compound  symmetry  system  method  result
Mg2PtZn3  R-3m  (10-11) surface, ending in half a plane of Zn over Mg  r2SCAN  outward displacement of the outermost Zn atoms relative to the slab centre -0.06 Å
orthorhombic Ce$_4$NS$_3$Cl$_3$  Cmc2$_1$  (010) facet, terminated by S over 2 Cl  r2SCAN  outward displacement of the outermost S atoms relative to the slab centre -0.12 Å
calcite-type aluminum orthoborate  R-3c  (01-18) facet, terminated by O over AlBO  r2SCAN  outward displacement of the outermost O atoms relative to the slab centre 0.07 Å
NiGaGe  F-43m  (100) surface, ending in half a plane of Ni over GaGe  r2SCAN  outward displacement of the outermost Ni atoms relative to the slab centre -0.37 Å
trigonal Zr$_{10}$Si$_7$  P-31m  (10-11) facet, terminated by Zr over Si  r2SCAN  outward displacement of the outermost Zr atoms relative to the slab centre -0.26 Å
EuGe2-type strontium digermanide  -  (01-11) facet, terminated by Ge over Sr  r2SCAN  outward displacement of the outermost Ge atoms relative to the slab centre 0.13 Å
C40 VSi2  P6222  (10-10) surface, ending in half a plane of V over 2 Si  r2SCAN  outward displacement of the outermost V atoms relative to the slab centre -0.17 Å
monoclinic Li$_4$Ca$_2$MgSi$_2$N$_6$  C2/m  (20-1) facet, terminated by Li$_2$Si over 2 N  r2SCAN  outward displacement of the outermost Si atoms relative to the slab centre -0.44 Å; outward displacement of the outermost Li atoms relative to the slab centre -0.07 Å
Cu2GaCrO4  P-3m1  (10-11) surface, ending in half a plane of O over half a plane of CuO, half a plane of Cr, half a plane of CuO, half a plane of O and Ga  r²SCAN+U  outward displacement of the outermost O atoms relative to the slab centre -0.08 Å
hexagonal TlMo$_3$Se$_3$  P6$_3$/m  (11-20) facet, terminated by Se (out of MoSe) over Se, Mo (out of MoSe) and Se  r2SCAN  outward displacement of the outermost Se atoms relative to the slab centre -0.02 Å
ordered Ba0.5Ca0.5O2  P-1, No. 2  (1-10) surface plane, top layer O, then BaCaO2  r2SCAN  outward displacement of the outermost O atoms relative to the slab centre -0.54 Å
cubic Ca$_2$BiO$_4$  Fd-3m  (110) facet, terminated by a half-occupied layer of CaO$_2$ over CaBiO$_2$  r2SCAN  outward displacement of the outermost O atoms relative to the slab centre -0.30 Å; outward displacement of the outermost Ca atoms relative to the slab centre -0.20 Å
tetragonal HfZr$_4$N$_5$  I4/m  (110) facet, terminated by ZrN over ZrN and HfN  r2SCAN  outward displacement of the outermost N atoms relative to the slab centre -0.04 Å; outward displacement of the outermost Zr atoms relative to the slab centre -0.16 Å
orthorhombic MgB$_2$C$_2$  Pnnm  (010) facet, terminated by a half-occupied layer of Mg over BC  r2SCAN  outward displacement of the outermost Mg atoms relative to the slab centre -0.23 Å
orthorhombic Sc$_3$Se  Cmcm  (001) facet, terminated by a half-occupied layer of ScSe over Sc  r2SCAN  outward displacement of the outermost Sc atoms relative to the slab centre -0.20 Å; outward displacement of the outermost Se atoms relative to the slab centre 0.00 Å
Sr3MnN3  P63/m  (0001) surface, ending in Sr3MnN3 over Sr3MnN3  r2SCAN  outward displacement of the outermost Sr atoms relative to the slab centre -0.03 Å; outward displacement of the outermost Mn atoms relative to the slab centre -0.12 Å; outward displacement of the outermost N atoms relative to the slab centre -0.09 Å